Q: What does DFT (PBEsol) give for SrCa2N2 (P-3m1)?
A: The calculated minimum direct energy gap is 1.779 eV.

Task: estimate the DFT (r2SCAN) result for trigonal Ga₂Ir₂YMg (P-3m1, No. 164).
Answer: density of states N(E) averaged over approximately EF ± 0.2 eV 0.246 states/eV per atom

Q: What does SevenNet-l3i5 (machine-learned potential) give for tetragonal Au₂Ta₃ (I4/mmm, No. 139)?
A: The formation energy is -0.15 eV atom⁻¹.

Task: estimate the SevenNet-l3i5 (machine-learned potential) result for trigonal SnGeSi (P3m1, No. 156) ((0001) plane strained biaxially by +2%).
Answer: lowest optical phonon frequency at Γ (imaginary shown as negative) 49.69 cm⁻¹

Task: estimate the DFT (r2SCAN) result for orthorhombic W₄Si₃C (Fmm2, No. 42).
Answer: formation energy 0.19 eV atom⁻¹

Q: What does DFT-LDA give for hexagonal aluminum diboride (P6/mmm, No. 191)?
A: The single-crystal elastic constant C33 is 425.4 GPa, the single-crystal elastic constant C44 is 48.24 GPa and the polycrystalline Poisson's ratio ν (Hill average) is 0.230.

Task: estimate the DFT (r2SCAN) result for trigonal GaInS₂ (P3m1, No. 156).
Answer: electron effective mass m* 0.20 m_0

Task: estimate the DFT (r2SCAN) result for trigonal Ba₂H₂O₂ClBr (P3m1, No. 156) (remark: without LO-TO splitting).
Answer: ω_max(Γ) 3766 cm⁻¹

Q: What does DFT (PBEsol) give for tetragonal CdZnPt₂Sr (I-4m2, No. 119)?
A: The lowest optical phonon frequency at Γ (imaginary shown as negative) is 65.43 cm⁻¹, the basal-plane ρe-ph at 300 K is 16.98 micro-ohm cm, the c-axis ρe-ph at 300 K is 9.828 micro-ohm cm, the e-ph coupling constant is 0.302 and the mean free path of electrons at 300 K is 11.90 nm.

Q: What does DFT (r2SCAN) give for trigonal TlSnCsCl₆ (P312, No. 149)?
A: The theoretical density is 3.279 g/cm³, the average nearest-neighbour interatomic distance is 2.743 Å, the a-axis lattice constant is 7.196 Å, the unit-cell parameter c is 7.553 Å and the mean distance d_avg of the 6 nearest atoms from the Sn site is 2.852 Å.

Task: estimate the DFT (PBEsol) result for Hg3Se2Te (P3m1).
Answer: lowest optical phonon frequency at Γ (imaginary shown as negative) 14.72 cm⁻¹

Q: What does AK13 give for stannite copper zinc silicon sulfide?
A: The harmonic average of the effective mass of holes over crystal directions is 0.858 m_0.

Q: What does optB88-vdW give for orthorhombic cobalt monosilicide (Pnma, No. 62)?
A: The density of states N(E) averaged over approximately EF ± 0.2 eV is 0.584 states/eV per atom.

Task: estimate the SevenNet-l3i5 (machine-learned potential) result for monoclinic Ga₂Cu₂Se₃Te (C2, No. 5) (shear strain of +3.6% between the [100] and [010] directions).
Answer: E_strain 2.970 meV/atom and τ 1.106 GPa

Task: estimate the DFT (PBEsol) result for Sc2HfN (Immm) (remark: without LO-TO splitting).
Answer: ω_max(Γ) 513 cm⁻¹

Task: estimate the DFT (PBEsol) result for orthorhombic Pd₃Mo (Pmm2, No. 25).
Answer: calculated bandgap 0.00 eV

Task: estimate the PET-OMAD-S (machine-learned potential) result for rhombohedral Cd₅SSe₃Te (R3m, No. 160) (remark: without LO-TO splitting).
Answer: ω_max(Γ) 275 cm⁻¹

Task: estimate the DFT (r2SCAN) result for tetragonal CdZnZrSc (I4/mmm, No. 139) (cell parameters taken from YZrZnCd).
Answer: lowest optical phonon frequency at Γ (imaginary shown as negative) 73.54 cm⁻¹

Q: What does PET-OMat-S (machine-learned potential) give for rhombohedral InSc₂Y₂N₅ (R3m, No. 160) (remark: without LO-TO splitting)?
A: The ω_max(Γ) is 586 cm⁻¹.

Q: What does DFT (r2SCAN) give for trigonal magnesium orthosilicate (P-3m1, No. 164) (uniaxial [11-20] strain of +3.6%, laterally clamped)?
A: The static dielectric constant κ is 9.2.
As measured, unstrained Mg2SiO4 (olivine, Pnma) has a static permittivity of 6.

Q: What does r2SCAN+SOC give for orthorhombic AuCuPd₂Sc₂ (Amm2, No. 38) (cell parameters taken from Sc₂Pd₂AgAu)?
A: The density of states N(E) averaged over approximately EF ± 0.2 eV is 0.568 states/eV per atom.

Task: estimate the r2SCAN+rVV10 result for TiAgNiAl (F-43m) (on the lattice of TiRhNiAl).
Answer: calculated bandgap 0.00 eV

Task: estimate the DFT (PBEsol) result for rhombohedral CuMgBa₂ (R3m, No. 160) (cell parameters taken from Ba₂MgPd).
Answer: resistivity ρ at 300 K 49.7 micro-ohm cm

Q: What does DFT (r2SCAN) give for rhombohedral AlGaAsSb (R3m, No. 160) ((0001) plane strained biaxially by -2%)?
A: The calculated bandgap is 0.00 eV.